According to SevenNet-0 (machine-learned potential), hexagonal SrNiPdGe (space group P-6m2, hexagonal) has a lowest zone-center optical phonon frequency (negative if imaginary) of 36.68 cm-1. At the SevenNet-l3i5 (machine-learned potential) level, TaPtSi (space group P-62m) shows a G_Hill of 52.42 GPa, a VRH-averaged elastic modulus E of 146.1 GPa, a single-crystal elastic constant C11 of 289.6 GPa, a single-crystal elastic constant C12 of 195.5 GPa, a single-crystal elastic constant C13 of 202.6 GPa and a single-crystal elastic constant C33 of 279.8 GPa.